transition-state theory on rev-vdW-DF2//r²SCAN+rVV10 gives MoCl5 adsorbed on a full inhibitor layer of 1,3-dimethylimidazol-2-ylidene (bound by IMe + H* → C5H9N2*; 0.7 per nm²) on amorphous SiO2 with 4.1 OH per nm² (1.45 nm² cell) (remark: not checked against measurements; one patch of a glass that a learned potential made; the slab has a lower form; with estimated vibrations) an activation energy of non-dissociative desorption at 400 °C (Arrhenius) of 1.88 eV, a base-10 logarithm of the rate constant for desorption of the intact molecule in s⁻¹ at 250 °C of -0.4, a base-10 logarithm of the rate constant for desorption of the intact molecule in s⁻¹ at 400 °C of 3.6 and a base-10 logarithm of the rate constant for desorption of the intact molecule in s⁻¹ at 550 °C of 6.2.